Simulation summary

| compound | space group | functional | average volume per atom [A^3/atom] |
|---|---|---|---|
| Cr₅CuS₈ | I-4m2 | DFT-r2SCAN | 17.6 |
| Mn₂O₄Sr | P2₁/m | DFT-r2SCAN | 13.2 |